* amorphous La0.53Si0.37Al0.1O1.49N0.13: a learned potential density (d) 4.823 g/cm3, number density 67.736 atoms/nm³, mean cation coordination number 5.745
* amorphous O60La20Al20, W dopant on an Al site, site-averaged: HSE06 (remark: this method failed its lab check; a learned potential made the glass) trap level E_t − E_v (3+/2+) 2.51 eV, trap depth E_c − E_t (3+/2+) 2.75 eV, trap level E_t − E_v (2+/+) 3.22 eV, trap depth E_c − E_t (2+/+) 2.04 eV, trap level E_t − E_v (+/0) 3.53 eV, trap depth E_c − E_t (+/0) 1.74 eV
* amorphous Ge26Si7P14Te53 (at.%): r2SCAN+rVV10 (remark: a learned potential made the glass) specific heat capacity in the harmonic approximation at 500 K 0.263 kJ/(kg K), specific heat capacity in the harmonic approximation at 600 K 0.264 kJ/(kg K)
* amorphous Al2O3–ZrO2–HfO2 (38.9 mol% Al2O3, 36.1 mol% ZrO2, 25 mol% HfO2): r2SCAN+rVV10 (remark: a learned potential made the glass; this method failed its lab check; its conductivities tend to be low) Allen-Feldman thermal conductivity at 300 K 1.03 W/(m K), thermal diffusivity at 300 K 0.412 mm²/s
* amorphous Zr84Al16 oxide: r2SCAN+rVV10 (remark: a learned potential made the glass) specific heat capacity in the harmonic approximation at 100 K 0.179 kJ/(kg K), specific heat capacity in the harmonic approximation at 150 K 0.287 kJ/(kg K), specific heat capacity in the harmonic approximation at 200 K 0.374 kJ/(kg K), specific heat capacity in the harmonic approximation at 250 K 0.438 kJ/(kg K), specific heat capacity in the harmonic approximation at 300 K 0.485 kJ/(kg K), specific heat capacity in the harmonic approximation at 400 K 0.545 kJ/(kg K)
* amorphous Si0.52Al0.48O1.28N0.32: r2SCAN+rVV10 (remark: a learned potential made the glass; this method failed its lab check; its conductivities tend to be low) thermal conductivity (Allen-Feldman, 600 K) 1.37 W/(m K)
* amorphous Si58Ba26Zr16 oxide: r2SCAN+rVV10 (remark: a learned potential made the glass; this method failed its lab check; its conductivities tend to be low) thermal conductivity (Allen-Feldman, 100 K) 0.318 W/(m K), thermal conductivity (Allen-Feldman, 150 K) 0.411 W/(m K), thermal conductivity (Allen-Feldman, 200 K) 0.473 W/(m K), thermal conductivity (Allen-Feldman, 250 K) 0.518 W/(m K), thermal conductivity (Allen-Feldman, 400 K) 0.599 W/(m K), thermal conductivity (Allen-Feldman, 500 K) 0.629 W/(m K)
* amorphous Si60B27N13 at 2.103 g/cm³: r2SCAN+rVV10 (remark: a learned potential made the glass; this method failed its lab check; its conductivities tend to be low) thermal conductivity (Allen-Feldman, 100 K) 0.390 W/(m K), thermal conductivity (Allen-Feldman, 150 K) 0.533 W/(m K), thermal conductivity (Allen-Feldman, 200 K) 0.618 W/(m K), thermal conductivity (Allen-Feldman, 250 K) 0.670 W/(m K), thermal conductivity (Allen-Feldman, 400 K) 0.740 W/(m K), thermal conductivity (Allen-Feldman, 500 K) 0.760 W/(m K)